Calculated properties

formula & space group & case & method & energy released on reaction with solid Cu [eV per Cu atom] & first-step copper uptake by weight of starting material [%] & energy released on reacting with solid Si [eV per Si atom] & first-step silicon uptake by weight of starting material [%] \\
\hline
LaRu4B4 & P42/n & species: Cu Si & r²SCAN & 0 & 0.0 & 1.34 & 2.2 \\